Simulation summary

When Nb<sub>2</sub>W<sub>2</sub>S<sub>5</sub>Se<sub>3</sub> (Pm) is calculated with GFN1-xTB (tight binding), the G<sub>Hill</sub> is 21.97 GPa, the isotropic Young's modulus in the Voigt–Reuss–Hill (VRH) scheme is 58.29 GPa and the Voigt-Reuss-Hill Poisson ratio ν<sub>VRH</sub> is 0.327. When diruthenium trioxide (C2/c) is calculated with GFN1-xTB (tight binding), the G<sub>Hill</sub> is 59.50 GPa and the isotropic Young's modulus in the Voigt–Reuss–Hill (VRH) scheme is 158.3 GPa. When Sn<sub>5</sub>Si<sub>3</sub> (P-43m) is calculated with SevenNet-l3i5 (machine-learned potential), the G<sub>Hill</sub> is 20.53 GPa, the isotropic Young's modulus in the Voigt–Reuss–Hill (VRH) scheme is 53.77 GPa, the maximum phonon frequency at Γ (simulation cell) is 303.4 cm⁻¹ and the enthalpy of mixing ΔH<sub>mix</sub> with respect to pure Fd-3m silicon and Fd-3m tin is 141.2 meV atom⁻¹. We ran PBE on Si<sub>4</sub>C<sub>2</sub>SnGe (Pm) and found that its G<sub>Hill</sub> is 76.37 GPa, its isotropic Young's modulus in the Voigt–Reuss–Hill (VRH) scheme is 184.3 GPa, its maximum phonon frequency at Γ (simulation cell) is 726.0 cm⁻¹ and its E<sub>mix</sub> (ref. Si<sub>2</sub>CGe and Si<sub>2</sub>CSn, both Pmn21) is 11.85 meV atom⁻¹.